* triclinic LuWO₄Cl (space group P-1): HISS calculated widest DOS gap near the Fermi level EF 5.344 eV, calculated energy gap between occupied and unoccupied states 5.344 eV
* trigonal In₂PSb (space group P3m1), Se substituting for P (Se_P), 1-in-9 replacement: r2SCAN a-axis length 4.436 angstrom, unit-cell edge length c 7.229 angstrom, average distance from the dopant site to its 4 nearest neighbors 2.805 angstrom, per-atom volume change ΔV/V0 1.641 %
* orthorhombic MgZn₆Ga₂ (space group Immm), neutral native Ga interstitial (Gaᵢ), 27-atom supercell: vdW-DF-C09 mean density of states in a window of roughly ±0.4 eV centred on EF 0.287 states/eV per atom
* NiAu2 (space group I4/mmm), Ag substituting for Au, 1 in 18: PBEsol substitution energy E_sub 0.08 eV